Crystal	Space group	Method	Remark	Result
Ca1 P1 S3	R-3	r²SCAN+D3(BJ)	-	reciprocal of the direction-averaged inverse hole effective mass 1.469 m_e
As2 Au2 Cs3 K1	Pm	r2SCAN meta-GGA	-	reciprocal of the direction-averaged inverse hole effective mass 1.427 m_e; frequency of the highest optical mode at Γ in the computed cell 203.6 cm⁻¹
Li2Sr2BrCl5	P1	AM05	doubtful	reciprocal of the direction-averaged inverse hole effective mass 1.944 m_e
Ag1 K5 O2 S1	P4/mmm	SCAN+rVV10	doubtful	reciprocal of the direction-averaged inverse hole effective mass 2.323 m_e
Hg1 Pb4 S3 Se2	R3m	LAK	-	reciprocal of the direction-averaged inverse hole effective mass 0.583 m_e
AuAlSeTe	I212121	r2SCAN meta-GGA	-	reciprocal of the direction-averaged inverse hole effective mass 0.262 m_e
Ag1 Ga1 Mg2 Te4	I-42m	r2SCAN meta-GGA	-	reciprocal of the direction-averaged inverse hole effective mass 0.390 m_e; Voigt–Reuss–Hill shear modulus 15.13 GPa; Hill Young's modulus EH 40.46 GPa; second-order elastic constant C11 54.11 GPa; second-order elastic constant C12 35.01 GPa
MgGaAlSe2Te2	C2	DFT (PBEsol)	-	reciprocal of the direction-averaged inverse hole effective mass 0.328 m_e; Voigt–Reuss–Hill shear modulus 17.16 GPa; Hill Young's modulus EH 43.83 GPa; Hill-averaged Poisson ratio 0.277; longitudinal sound velocity vl (polycrystalline) 3.522 km/s
O4 Si1 Sn1	C222_1	DFT (PBEsol)	doubtful	reciprocal of the direction-averaged inverse hole effective mass 3.866 m_e
Be1 Ca3 N2 O1	P4/mmm	MS1	-	reciprocal of the direction-averaged inverse hole effective mass 0.782 m_e
SrSbO3	R-3	BEEF-vdW	-	reciprocal of the direction-averaged inverse hole effective mass 0.962 m_e; frequency of the highest optical mode at Γ in the computed cell 572.3 cm⁻¹
Ga2Al2B2Sb3P3	C2	DFT (PBEsol)	doubtful: the gap is so narrow that the bands may be inverted	reciprocal of the direction-averaged inverse hole effective mass 0.215 m_e